First-principles data

(110) ZnF2, ligand transfer F* + SiCl2(CH3)2 → Cl* + SiFCl(CH3)2, which hands Cl to a top Zn atom (originally bonded to 5 F), A = 1.65 nm² per surface cell
functional: HSE06-D3(BJ)//r2SCAN+rVV10
remark: not checked against measurements
adsorption energy of the unreacted molecule (negative = exothermic): -1.05 eV
net reaction energy including product desorption, relative to the separated reactants: -0.67 eV
ΔE from separated reactants to adsorbed products, prior to desorption: -0.96 eV
energy change on desorption of the gaseous product: 0.29 eV

α-cristobalite SiO2(101) with 4.9 single silanols per nm², reaction O-SiMe3* + Al2Me6 → O-Al2Me5* + SiMe4 (inhibitor's displacement; following O-H* + SiMe3(NMe2) → O-SiMe3* + HNMe2; the grafted Si is bonded to one O of the surface), 1.63 nm² cell
functional: HSE06-D3(BJ)//r2SCAN+rVV10
remark: not checked against measurements
precursor-state adsorption energy before reaction (negative = bound): -0.88 eV
overall reaction energy, from separated reactants to separated products: -0.41 eV
reaction energy at the most stable site found, from separated reactants to separated products: -0.79 eV
energy of the adsorbed products relative to the separated reactants, before desorption: -1.00 eV
ΔE_des of the gaseous product: 0.59 eV

otherwise H-covered germanium(001)-2×1, strained by −3.0% in-plane, reaction B2H6(g) → BH3* + BH3(g) (dissociative adsorption) at the two atoms of one dimer (bare Ge and bare Ge), lateral cell area of 2.41 nm²
functional: r2SCAN+rVV10
remark: not checked against measurements
precursor-state adsorption energy before reaction (negative = bound): -0.31 eV
overall reaction energy, from separated reactants to separated products: 1.10 eV
reaction energy at the most stable site found, from separated reactants to separated products: 0.64 eV

amorphous InGaZnO4 with an OH coverage of 6.9 nm⁻², etch step *In + *OH + HI(g) → *In-I + H2O(g) (HI turning OH into H2O, with its I going to In), A = 1.16 nm² per surface cell
functional: HSE06-D3(BJ)//r2SCAN+rVV10
remark: not checked against measurements; one patch of a glass that a learned potential made; the surface is metastable, as it has a lower form
adsorption energy of the unreacted molecule (negative = exothermic): -0.55 eV
net reaction energy including product desorption, relative to the separated reactants: -1.43 eV
reaction energy from the separated reactants to the separated products, at the best site found: -1.59 eV
ΔE from separated reactants to adsorbed products, prior to desorption: -1.90 eV

amorphous Si2N2O with 1.7 NH2, 3.4 OH and 3.4 NH per nm², etch step (*NH)2(*O)Si(OH) + HF(g) → (*NH)2(*O)SiF + H2O(g) (HF replacing OH), at the Si that starts bonded to O at 1.62, O at 1.66, N at 1.70 and N at 1.73 Å, whose 1.62 Å bond breaks, 1.18 nm² cell
functional: r2SCAN+rVV10
remark: not checked against measurements; one patch of a glass that a learned potential made; one site of one small amorphous model; the surface is metastable, as it has a lower form
adsorption energy of the pre-reaction complex (negative if exothermic): -0.67 eV

otherwise hydrogen-terminated 4H-SiC(000-1) surface with steps one bilayer high, reaction SiHCl3(g) → SiCl3* + H* (dissociative adsorption; SiCl3 goes to the C atom and H to the Si atom) at an atom of a step's edge and the lower terrace's nearest (bare Si and bare C), lateral cell area of 2.62 nm²
functional: rev-vdW-DF2//r2SCAN+rVV10
remark: not checked against measurements
precursor-state adsorption energy before reaction (negative = bound): -0.56 eV
E_rxn (product vs. separated reactants): -2.02 eV
energy change from the separated reactants to the product, at the best site located: -3.49 eV

H-passivated Si(100)-(2×1), each dimer atom bonded to one H, reaction Si-H* + MoCl5 → Si-MoCl4* + HCl (ligand exchange on a hydrogen-ended surface), lateral cell area of 1.18 nm²
functional: r2SCAN+rVV10
remark: not checked against measurements
precursor-state adsorption energy before reaction (negative = bound): -0.72 eV
overall reaction energy, from separated reactants to separated products: -0.27 eV
energy of the adsorbed products relative to the separated reactants, before desorption: -0.46 eV
ΔE_des of the gaseous product: 0.20 eV

otherwise H-terminated Si(110), reaction Si2H6(g) → Si2H5* + H* (dissociative adsorption; Si2H5 goes to the Ge atom and H to the Si atom) at two bonded surface atoms (bare Si and bare Ge), lateral cell area of 1.25 nm²
functional: HSE06-D3(BJ)//r2SCAN+rVV10
remark: not checked against measurements
precursor-state adsorption energy before reaction (negative = bound): -0.61 eV
E_rxn (product vs. separated reactants): -2.29 eV

β-Si3N4(0001) surface with 6.0 NH2/nm² and 6.0 NH/nm², reaction N-SiH2I* + NH2 → N-SiHI* + NH3 (hydrogen abstraction by a radical; following N-H* + SiH2I2 → N-SiH2I* + HI; the grafted Si is bonded to one NH of the surface), lateral cell size 1.50 nm²
functional: HSE06-D3(BJ)//r2SCAN+rVV10 with a ωB97M-V cluster correction
remark: not checked against measurements; no other adsorption site was searched
energy of adsorption of the unreacted species (exothermic taken as negative): -0.22 eV

β-Ga2O3(010) slab with a fluorinated surface holding 11.6 F per nm², ligand transfer F* + Al(CH3)3 → CH3* + AlF(CH3)2, which hands CH3 to a top Ga atom (originally bonded to 3 F and 2 O; already with 1 CH3 in place of as many F), A = 1.37 nm² per surface cell
functional: HSE06-D3(BJ)//r2SCAN+rVV10
remark: not checked against measurements; a ligand has nearly transferred in the adsorbed state; the surface is metastable, as it has a lower form
adsorption energy of the unreacted molecule (negative = exothermic): -2.04 eV

clean GaN(10-10), strained by +3.0% in its plane, reaction Ga(CH3)3(g) → Ga(CH3)2* + CH3* (dissociative adsorption; Ga(CH3)2 goes to the N atom and CH3 to the Ga atom) at two bonded surface atoms (bare Ga and bare N), 1.40 nm² cell
functional: ωB97M-V//r2SCAN+rVV10
remark: not checked against measurements
precursor-state adsorption energy before reaction (negative = bound): -1.65 eV
E_rxn (product vs. separated reactants): -2.53 eV

fluorinated α-Al2O3 (0001) surface with an F coverage of 15.3 nm⁻², ligand transfer F* + HBr → Br* + HF, which hands Br to a top Al atom (originally bonded to 3 O and 3 F), A = 1.37 nm² per surface cell
functional: RPBE//r2SCAN+rVV10
remark: not checked against measurements
adsorption energy of the unreacted molecule (negative = exothermic): 0.08 eV
net reaction energy including product desorption, relative to the separated reactants: 1.62 eV
ΔE from separated reactants to adsorbed products, prior to desorption: 1.70 eV
energy change on desorption of the gaseous product: -0.08 eV